First-principles data

Calculations on LaYGa$_{2}$ intermetallic [Fm-3m] with DFT (r2SCAN) yield an electron occupation of the 4s subshell per gallium atom of 1.2, a Ga 4s-band center vs. E$_{F}$ (occupied states) of -6.09 eV, an electron occupation of the 4p subshell per gallium atom of 2.0 and a Ga 4p-band center vs. E$_{F}$ (occupied states) of -1.71 eV.
Calculations on BaSrAgGe3 [Fmmm] with DFT (r2SCAN) yield an electron occupation of the 5p subshell per barium atom of 6.0, a Ba 5p-band center vs. E$_{F}$ (occupied states) of -13.97 eV, an electron occupation of the 4d subshell per silver atom of 9.8, an Ag 4d-band center vs. E$_{F}$ (occupied states) of -5.48 eV, an electron occupation of the 4s subshell per germanium atom of 1.5 and a Ge 4s-band center vs. E$_{F}$ (occupied states) of -8.83 eV.
Calculations on Sc$_{2}$Zr$_{3}$ intermetallic [R-3m] with DFT (r2SCAN) yield a perceptual lightness L* of 78, a redness (a*) of 2, a b* of 3 and a chroma C* of 4.
Calculations on Hf$_{3}$NbZn$_{2}$ intermetallic [P4/mmm] with DFT (r2SCAN) yield an interband ε$_{2}$ at 0.5 eV of 46, an interband ε$_{2}$ at 0.75 eV of 28, an interband ε$_{2}$ at 1 eV of 28, an interband ε$_{2}$ at 1.25 eV of 20, an interband ε$_{2}$ at 1.5 eV of 21 and an interband ε$_{2}$ at 2 eV of 19.
With hybrid DFT (HSE06), we obtain for Hg2CdO2(SO4) [P-1] a calculated band gap of 3.10 eV.
Calculations on LaNi$_{4}$Cu intermetallic [P-6m2] with DFT (r2SCAN) yield an electron occupation of the 3d subshell per copper atom of 9.7 and a Cu 3d-band center vs. E$_{F}$ (occupied states) of -3.33 eV.
Calculations on Y$_{4}$Co$_{4}$Al intermetallic [C2/m] with DFT (r2SCAN) yield a modulus of rigidity of 26.3 GPa, a modulus of elasticity of 70.7 GPa, a Poisson ratio of 0.35, a crystal density of 5.77 g/cc, a bulk modulus of elasticity of 74.6 GPa and an elastic anisotropy index Aᵁ of 0.37.
Calculations on the scandium gallium telluride Sc$_{7}$Ga$_{2}$Te$_{2}$ [Imm2] with DFT (r2SCAN) yield a DOS at E$_{F}$ with SOC of 0.58 per eV per atom.
Calculations on C$_{10}$H$_{8}$CuN$_{2}$O$_{6}$PV [P-1] with r2SCAN+rVV10 yield an elastic stiffness constant C$_{45}$ of 1.5 GPa, an elastic stiffness constant C$_{46}$ of 0.7 GPa and an elastic stiffness constant C$_{56}$ of -1.4 GPa.
With DFT (r2SCAN), we obtain for Li4PaPu3S8 [R-3m] a DOS at E$_{F}$ with SOC of 0.62 per eV per atom.
With hybrid DFT (HSE06), we obtain for the nickel selenide NiSe$_{2}$ [P-3m1] a calculated band gap of 0.00 eV.
Calculations on Ni(SO$_{4}$)$_{2}$ [R3] with r2SCAN+U yield a m* of holes parallel to the (001) plane of 10 m₀ and a hole effective mass along c of 9.0 m₀.
With DFT (r2SCAN), we obtain for ordered ScHf$_{0.5}$Zr$_{0.5}$ [R3m] an unscreened plasma frequency of 2.93 eV, a Fermi velocity v$_{F}$ (rms) of 2.55 ×10⁵ m/s, a resistivity–mean free path product (ρλ) of 16.0 ×10⁻¹⁶ Ω m², a minimum plasma frequency of 2.17 eV, a Drude plasma energy (maximum over directions) of 3.24 eV and a ρλ along the most favorable axis of 13.4 ×10⁻¹⁶ Ω m².
Calculations on GeTaS$_{2}$ [P6$_{3}$/mmc] with DFT (r2SCAN) yield a V$_{zz}$ at the Ge nucleus of 7.07 ×10²¹ V/m², a η of the EFG at Ge of 0.00, a magnitude of C$_{Q}$(Ge) of 33.5 MHz, a frequency of the uppermost Ge NQR line of 5.58 MHz, a V$_{zz}$ at the Ta nucleus of -9.99 ×10²¹ V/m² and a η of the EFG at Ta of 0.00.
Calculations on Sc3Zr2Sb3 [P63/mcm] with DFT (r2SCAN) yield an electron occupation of the 3d subshell per scandium atom of 1.9, a Sc 3d-band center vs. E$_{F}$ (occupied states) of -1.58 eV, an electron occupation of the 4d subshell per zirconium atom of 3.4, a Zr 4d-band center vs. E$_{F}$ (occupied states) of -1.96 eV, an electron occupation of the 5s subshell per antimony atom of 1.5 and a Sb 5s-band center vs. E$_{F}$ (occupied states) of -10.24 eV.
With r2SCAN+rVV10, we obtain for the radium magnesium arsenide Ra$_{2}$MgAs$_{2}$ [Ibam] an energy separation between the two highest valence bands of 0.15 eV.
With DFT (r2SCAN), we obtain for Ga$_{3}$Sn$_{5}$ intermetallic [P4/mmm] an electron occupation of the 4s subshell per gallium atom of 1.5, a Ga 4s-band center vs. E$_{F}$ (occupied states) of -5.04 eV, an electron occupation of the 4p subshell per gallium atom of 1.7, a Ga 4p-band center vs. E$_{F}$ (occupied states) of -4.01 eV, an electron occupation of the 5s subshell per tin atom of 1.6 and a Sn 5s-band center vs. E$_{F}$ (occupied states) of -6.51 eV.
Calculations on Ti3FeIr2Ga2Al [Amm2] with DFT (r2SCAN) yield a DOS at E$_{F}$ with SOC of 0.31 per eV per atom.
Calculations on ScZr intermetallic [Pnma] with DFT (r2SCAN) yield an unscreened Drude ħω_p of 2.77 eV, a minimum principal-axis bare plasma energy ħω_p,min of 2.27 eV, a position of the lowest plasmon resonance of 8.55 eV, a total solar absorptance of an opaque surface of 41 %, a luminous transmittance of a 10 nm thick film of 20 % and a hyperbolic window width of 0.00 eV.
With DFT (r2SCAN), we obtain for the chromium cobalt aluminum boride CrCoAlB$_{2}$ [Amm2] a V$_{zz}$ at the Cr nucleus of -2.35 ×10²¹ V/m², a η of the EFG at Cr of 0.51, a magnitude of C$_{Q}$(Cr) of 8.52 MHz, a frequency of the uppermost Cr NQR line of 4.44 MHz, a V$_{zz}$ at the Co nucleus of -1.87 ×10²¹ V/m² and a η of the EFG at Co of 0.04.
With r2SCAN+rVV10 shifted to the HSE06 gap, we obtain for the potassium thallium indium chloride KTl$_{2}$InCl$_{6}$ [R-3] a refractive index n (λ → ∞) of 1.83, an ε$_{∞}$ of 3.37, a refractive index at 589 nm of 1.88, a birefringence in the long-wavelength limit of 0.006, a birefringence at 589 nm of 0.006 and an Abbe number V$_{d}$ of 29.
Calculations on Ag2CO3 [P21/m] with r2SCAN shifted to the HSE06 gap yield a refractive index n (λ → ∞) of 2.01, an ε$_{∞}$ of 4.03, a refractive index at 589 nm of 2.07, a birefringence in the long-wavelength limit of 0.169, a birefringence at 589 nm of 0.193 and an energy at which direct absorption first reaches 1 per micrometre of 3.39 eV.
With r2SCAN with spin–orbit coupling, we obtain for CsH3F4 [R-3c] a spin-orbit-induced spin splitting in the valence band of 0.00 meV, a linear spin-splitting coefficient for holes of 0.00 eV Å, a conduction-electron spin splitting of 0.00 meV and a linear spin-splitting coefficient of the conduction band of 0.00 eV Å.
With DFT (r2SCAN), we obtain for AcO(NO$_{3}$) [Pmmn] a V$_{zz}$ at the Ac nucleus of 25.3 ×10²¹ V/m², a η of the EFG at Ac of 0.44, a V$_{zz}$ at the N nucleus of -0.57 ×10²¹ V/m², a η of the EFG at N of 0.39, a magnitude of C$_{Q}$(N) of 0.283 MHz and a frequency of the uppermost N NQR line of 0.240 MHz.